Crystal; Case; Method; Remark; Result
amorphous SiO₂ slab terminated with OH at an areal density of 4.1 nm⁻²; "etch step (*O)SiF3 + HF(g) + iPrOH(g) → *OH + CH3(CH(CH3)(OH))(g) + SiF4(g) (HF breaking the last Si-O back bond, with iPrOH as the proton's relay; once the site has reacted with 2 HF), at the Si that starts bonded to F at 1.56, F at 1.57, F at 1.57 and O at 1.60 Å, whose 1.60 Å bond breaks, 1.45 nm² cell"; r2SCAN+rVV10; "one patch of a glass that a learned potential made; one site of one small amorphous model; the surface is metastable, as it has a lower form"; "HOMO level of the slab before the etch step (E_vac = 0) -8.19 eV; slab conduction band minimum (CBM) including surface states, relative to vacuum, before reaction -1.76 eV; highest occupied eigenvalue of the reacted slab, referenced to the vacuum level, with no gas-phase products present -8.07 eV; position of the slab's lowest empty electronic level after the step and loss of any gaseous product (vacuum level set to zero) -1.64 eV"
hydroxylated monoclinic ZrO₂(1̄11), with 4.5 bridging OH per nm²; "reaction O-AlMe(OiPr)* + H2O → O-Al(OH)(OiPr)* + CH4 (co-reactant's ligand exchange; following O-H* + AlMe2(OiPr) → O-AlMe(OiPr)* + CH4; the grafted Al is bonded to two O of the surface), 1.33 nm² cell"; r2SCAN+rVV10; -; "position of the slab's highest filled level on the vacuum scale following the reaction and release of any volatile product -6.17 eV; position of the reacted slab's lowest empty electronic state relative to E_vac after release of any product gas -1.74 eV; outward dipole moment change Δμ per cell after the reaction step, relative to the surface before it, excluding any gas-phase product 0.23 e Å"
(2×1) Si₀.₅Ge₀.₅(100) with one hydrogen atom chemisorbed on each atom of the surface dimers; etch step (*Ge)(*Si)(*SiH)GeH + H2O(g) → (*Si)(*SiH)GeH(OH) + *GeH (H2O breaking the Ge-Ge back bond), at the Ge that starts bonded to H at 1.54, Si at 2.40, Si at 2.46 and Ge at 2.44 Å, whose 2.44 Å bond breaks, 1.22 nm² cell; r2SCAN+rVV10; "its k-points omit Γ, so the gap may be too wide; one random arrangement of the alloy"; "HOMO level of the slab before the etch step (E_vac = 0) -5.06 eV; slab conduction band minimum (CBM) including surface states, relative to vacuum, before reaction -3.38 eV"
β-Si₃N₄(0001) terminated with 6.0 NH₂ and 6.0 NH groups per nm²; reaction N-H* + TiF4 → N-TiF3* + HF (first ligand exchange), 1.50 nm² cell; r2SCAN+rVV10; -; "position of the slab's highest filled level on the vacuum scale following the reaction and release of any volatile product -4.90 eV; position of the reacted slab's lowest empty electronic state relative to E_vac after release of any product gas -2.90 eV; outward dipole moment change Δμ per cell after the reaction step, relative to the surface before it, excluding any gas-phase product -0.54 e Å"
amorphous InGaZnO4 with 6.9 OH per nm²; reaction O-H* + InEt3 → O-InEt2* + C2H6 (first ligand exchange), 1.16 nm² cell; r2SCAN+rVV10; one patch of a glass that a learned potential made; "E_HOMO (slab, vs. vacuum, before reaction) -5.86 eV; lowest unoccupied orbital energy of the unreacted slab on the vacuum scale -3.99 eV; μz(TS) − μz(initial surface) per cell with z pointing out of the surface 0.10 e Å"
(0001) surface of α-Al₂O₃, hydroxylated with 15.3 bridging OH per nm²; reaction O-H* + Ta(NtBu)(NMe2)3 → O-Ta(NtBu)(NMe2)2* + HNMe2 (first ligand exchange), 1.37 nm² cell; r2SCAN+rVV10; other bonds change too; "position of the slab's highest filled level on the vacuum scale following the reaction and release of any volatile product -5.05 eV; position of the reacted slab's lowest empty electronic state relative to E_vac after release of any product gas -0.96 eV; outward dipole moment change Δμ per cell after the reaction step, relative to the surface before it, excluding any gas-phase product 0.01 e Å"
bare GaN(10-10); reaction SiH3(NiPr2) → SiH3* + NiPr2* (dissociative adsorption), 0.99 nm² cell; r2SCAN+rVV10; -; "E_HOMO (slab, vs. vacuum, before reaction) -5.87 eV; lowest unoccupied orbital energy of the unreacted slab on the vacuum scale -3.95 eV"
Ge(111) surface with each topmost Ge atom bonded to one H atom; etch step (*Ge)SiH2Cl + HF(g) → *GeH + SiH2ClF(g) (HF breaking the last Si-Ge back bond), 1.25 nm² cell; r2SCAN+rVV10; its k-points omit Γ, so the gap may be too wide; "HOMO level of the slab before the etch step (E_vac = 0) -4.82 eV; slab conduction band minimum (CBM) including surface states, relative to vacuum, before reaction -3.33 eV; highest occupied eigenvalue of the reacted slab, referenced to the vacuum level, with no gas-phase products present -4.69 eV"
Si(111) surface with each topmost Si atom bonded to one H atom; etch step Br2(g) → Br (on a further Si) + Br (on a further Si), with the surface's Si-Si parted, and Si-H formed (the first reaction of Br2 near the Ge-Si back bond of (*Si)GeBr3), 1.15 nm² cell; r2SCAN+rVV10; its k-points omit Γ, so the gap may be too wide; "HOMO level of the slab before the etch step (E_vac = 0) -5.66 eV; slab conduction band minimum (CBM) including surface states, relative to vacuum, before reaction -4.23 eV"